DFT results

When the etch step (*O)SiF3 + HF(g) + H2O(g) → *OH + H2O(g) + SiF4(g) (HF breaking the last Si-O back bond, with H2O as the proton's relay; once the site has reacted with 2 HF) on amorphous SiO2 (4.1 OH/nm²) (bonded neighbors of one Si in the initial state: F (1.57 Å), F (1.57 Å), F (1.57 Å), O (1.59 Å), lateral cell area 1.45 nm²) is calculated with transition-state theory on HSE06-D3(BJ)//r2SCAN+rVV10 (remark: r2SCAN+rVV10 missed its lab check on barriers; one patch of a glass that a learned potential made; one site of one small amorphous model; the products lie above the transition state; the surface is metastable, as it has a lower form), the log10 of the rate constant of crossing the barrier in s⁻¹ (from the adsorbed state, 25 °C) is 2.3, the log10 of the rate constant of crossing the barrier in s⁻¹ (from the adsorbed state, 250 °C) is 6.8 and the log10 of the rate constant of crossing the barrier in s⁻¹ (from the adsorbed state, 600 °C) is 9.3.

We ran harmonic transition-state theory on optB88-vdW//rev-vdW-DF2 on the reaction Ta((CH3)3CN)(N(CH3)2)(NH3)* → Ta((CH3)3CN)(NH3)* + N(CH3)2* on N-terminated ε-TaN(10-11) (remark: the same calculation in rev-vdW-DF2 missed its lab check on barriers) and found that its log10 of the forward rate constant in s⁻¹ (200 °C) is 4.7, its log10 of the forward rate constant in s⁻¹ (300 °C) is 6.3, its log10 of the forward rate constant in s⁻¹ (400 °C) is 7.4 and its log10 of the backward rate constant in s⁻¹ (300 °C, per site at unit coverages) is 7.2.

When an O atom (bonded to C, and to Si of the surface) of intact adsorbed CF3COOH on clean NiSi(010) surface (indexed in Pnma with b as the shortest axis) (adsorbed at an areal density of 0.89/nm²) is calculated with r2SCAN+rVV10 (remark: the thin slab distorts; the surface is metastable, as it has a lower form; at best metastable, as a reacted form is lower), the bond length O-C is 1.38 Å, the bond length O-Si (to the surface) is 1.69 Å and the height above the adsorbate-free surface's top heavy atom is 1.5 Å.

When Ge–H bond oxidation in GeH(GeH3)2-H (Ge cluster model) by aqueous HO2⁻ (+2 explicit H2O, 1 M etchant, 1-step oxidation) is calculated with ωB97M-V/SMD//B3LYP-D4 (remark: this method missed its lab check; the change with temperature is unreliable; B3LYP-D4 and ωB97M-V disagree, so the saddle may be misplaced; probably too high, as this functional overestimates saddles with a long O-O bond; ωB97M-V's barriers for Ge and SiGe are far above those from measured etch rates), the Gibbs energy barrier at 80 °C (largest rise from the reactants or any minimum reached first) is 150.1 kJ/mol and the log10 of the Eyring rate per bond in s⁻¹ (80 °C, 1 mol/L of etchant) is -9.3.

When the gas-phase dissociation SiCl2(OMe2)⁺ → SiCl(OMe2) + Cl⁺ is calculated with ωB97M-V//ωB97X-D3(BJ) (remark: not checked against measurements), the dissociation energy at 0 K is 9.75 eV.

When a substrate-free ZrO2 film 6 cation layers thick, cut parallel to the (010) plane of the monoclinic P21/c crystal (unpassivated) is calculated with r2SCAN+rVV10 (remark: not checked against measurements), the surface stress along the cell's 5.13 Å edge (positive if tensile) is 0.86 N/m, the surface stress perpendicular to the cell's 5.13 Å edge (positive if tensile) is 4.61 N/m and the magnitude of the shear surface stress along the cell's 5.13 Å edge is 0.49 N/m.

When YAuSi in P6_3/mmc (r2SCAN-relaxed structure) is calculated with LAK + Boltzmann transport with a constant mean free path (remark: the same calculation in r2SCAN missed its lab check; the mean Hall coefficient's sign depends on the scattering that is assumed), the ordinary weak-field Hall coefficient at 295 K (negative if electron-like) (field along a) is -6.56 ×10⁻¹⁰ m³/C, the ordinary weak-field Hall coefficient at 295 K (negative if electron-like) (field along c) is 2.33 ×10⁻¹⁰ m³/C and the ordinary weak-field Hall coefficient at 295 K (negative if electron-like) (averaged over directions) is -3.60 ×10⁻¹⁰ m³/C.

When vacancy-mediated Co diffusion in NiAl in Pm-3m (Ni sublattice, paired with V_Ni, rich limits at the elemental references or the onset of spontaneous vacancy formation, other compounds not considered) is calculated with PBEsol on r2SCAN geometries (remark: the same calculation in r2SCAN missed its lab check; an upper bound; diffusion in real samples may be far faster), the activation energy of diffusion with equilibrium vacancies (Ni-rich) is 4.19 eV and the activation energy of diffusion with equilibrium vacancies (Al-rich) is 3.08 eV.

When the reaction CoHCl2(g) → CoCl2(g) + H(g) is calculated with PBE0-D3(BJ)//ωB97X-D3(BJ) (remark: not checked against measurements), the bond dissociation energy at 0 K is 1.14 eV.

When the O interstitial (O_i) in Ru in P6_3/mmc (p(H2O) = p(H2) = 1 bar, assuming no compound formation) is calculated with PBEsol on rescaled r2SCAN geometries (remark: the same calculation in r2SCAN missed its lab check on heats of solution), the log10 of the solubility in O atoms per host atom (100 °C) is -52.6, the log10 of the solubility in O atoms per host atom (400 °C) is -30.2 and the log10 of the solubility in O atoms per host atom (800 °C) is -19.6.

We ran DFT (r2SCAN) on a Zn atom (bonded to 4 O; 3.62 Å from the defect) at an O vacancy holding one H (charge +1; as H on metal; the missing O was bonded to 1 Ga and 3 Zn; nearest metals Ga at 1.7 Å, Zn at 2.1 Å, Zn at 2.1 Å, Zn at 2.3 Å and Ga at 3.0 Å) in amorphous oxide with a metal composition of In:Ga:Zn = 1:3:2 (remark: such values missed their lab check; a learned potential made the glass) and found that its quadrupole coupling C_Q of ⁶⁷Zn is -19.5 MHz and its field-gradient asymmetry η is 0.36.

When atomic O surface species on the Al-terminated (110) face of Al3Ti is calculated with optB88-vdW//rev-vdW-DF2 (remark: the same calculation in rev-vdW-DF2 missed its lab check), the formation energy (against H2O(g) and H2(g)) is -2.03 eV.

When substitutional Cl on the P site (Cl_P) in zinc-blende GaP (1E20 defects/cc, defect charge +2, free-carrier scattering off) is calculated with r2SCAN + T-matrix and Boltzmann transport (remark: this method missed its lab check on dopants that give free carriers), the mean phonon-defect scattering rate from the mass change alone (0.5 THz) is 3.7e-05 ns⁻¹, the mean phonon-defect scattering rate from the mass change alone (1 THz) is 0.00065 ns⁻¹, the mean phonon-defect scattering rate from the mass change alone (1.5 THz) is 0.0038 ns⁻¹, the mean phonon-defect scattering rate from the mass change alone (2 THz) is 0.016 ns⁻¹ and the mean phonon-defect scattering rate from the mass change alone (3 THz) is 0.16 ns⁻¹.

When the reaction Ni* + HfCl4(g) → [1 Hf in Ni's place, with 2 Cl adsorbed]* + NiCl2(g) at a top Ni atom (originally bonded to 5 O) on clean NiO(100) (A = 1.38 nm² per surface cell) is calculated with rev-vdW-DF2//r2SCAN+rVV10 (remark: not checked against measurements), the reaction energy of the conversion is -1.57 eV.

We ran PBE0-D3(BJ)//ωB97X-D3(BJ) on the gas-phase ion-pair formation e⁻ + GaH2(OMe) → GaH2⁺ + OCH3⁻ + e⁻ (remark: not checked against measurements) and found that its thermochemical threshold energy at 0 K is 9.46 eV.

When aqueous-phase scission of the vanadium–oxygen bond in VO(OH)2-OVO(OH)2 (a molecular model for V2O5) by H3PO4 (with 3 extra explicit water molecules and 1 M etchant, route where the new group first attaches to the metal) is calculated with r2SCAN-D4/SMD//B3LYP-D4 (remark: this method missed its lab check; the metal has fewer neighbors than in many solids, so may react far more easily than its film; the metal may hold too few waters; ωB97M-V's barriers on metals are below measured ones; forms with a further bridge, which can be much lower, were left out), the Gibbs energy barrier at 25 °C (largest rise from the reactants or any minimum reached first) is 51.9 kJ/mol and the log10 of the Eyring rate per bond in s⁻¹ (25 °C, 1 mol/L of etchant) is 3.7.

When the reaction Mo(CO)6 → Mo(CO)5* + CO at a full inhibitor layer of ethanethiol (bound by EtSH + OH* → C2H5S* + H2O; 4.5 per nm²), less one molecule per cell, on amorphous Al2O3 with 7.2 OH per nm² (1.11 nm² cell, gas at 10 Pa) is calculated with transition-state theory on rev-vdW-DF2//r2SCAN+rVV10 (remark: not checked against measurements; one patch of a glass that a learned potential made; the slab has a lower form; with estimated vibrations), the log10 of the rate constant of the reaction from the adsorbed state in s⁻¹ (250 °C) is 0.0.

We ran optB88-vdW//rev-vdW-DF2 on atomic O adsorbed on Mo(110) precovered with 1.8 CH2CHCH2 per nm² (1.12 nm² cell) (remark: the same calculation in rev-vdW-DF2 missed its lab check on clean surfaces) and found that its formation energy (against H2O(g) and H2(g)) is -2.04 eV and its change in adsorption energy from the clean surface (positive if weaker) is -0.13 eV.

We ran DFT (LDA) on Y-substituted wurtzite AlN (25% of all cation sites) with substitution limited to every second c-plane cation layer (supercell of Al36Y12N48, σ_ij = 0 for all components) and found that its longitudinal sound speed along c at open circuit is 8.58 km/s.

When an O atom (bonded to 3 In; 1.67 Å from the defect) at interstitial H (charge -1; as a hydroxyl; nearest metals In at 2.6 Å, Zn at 2.7 Å, In at 2.7 Å, In at 2.7 Å and In at 2.8 Å) in amorphous oxide with a metal composition of In:Ga:Zn = 2:1:2 is calculated with DFT (r2SCAN) (remark: such values missed their lab check; a learned potential made the glass; it may ionize in a larger cell; metals trap two of the electrons, and in HSE06 such forms are almost never as stable as charge +1; includes a lasting rearrangement of the glass), the quadrupole coupling C_Q of ¹⁷O is 4.39 MHz and the field-gradient asymmetry η is 0.89.

When the band of the Mo-Cl stretch of Cl bonded to Mo (one mode per cell) at the reacting site after the step MoO2Cl2 → MoO2Cl* + Cl* on pristine m-HfO2(-111) surface (A_cell = 1.3 nm²) is calculated with rev-vdW-DF2 (remark: the product may have lower forms), the mean length of the stretching bonds is 2.257 Å.

When the product complex of the gas-phase ligand exchange TiBr4 + Al(N(CH3)2)3 → Ti(N(CH3)2)Br3 + Al(N(CH3)2)2Br (singlet state) is calculated with r2SCAN-D4//ωB97X-D3(BJ) (remark: not checked against measurements), the enthalpy at 298 K relative to the separated reactants is -162.4 kJ/mol.

When *CHNC + *O → *CNC + *OH on Co(0001) is calculated with harmonic transition-state theory on rev-vdW-DF2 (remark: this method missed its lab check on barriers), the log10 of the forward rate constant in s⁻¹ (200 °C, per site at unit coverages) is 1.2, the log10 of the forward rate constant in s⁻¹ (300 °C, per site at unit coverages) is 3.3, the log10 of the forward rate constant in s⁻¹ (400 °C, per site at unit coverages) is 4.7 and the log10 of the backward rate constant in s⁻¹ (300 °C, per site at unit coverages) is 6.1.

We ran rev-vdW-DF2 on the O2 adsorbate on Ir(111) and found that its shortest bond from adsorbate O to surface Ir is 1.97 Å and its O-O bond length within the adsorbate is 1.40 Å.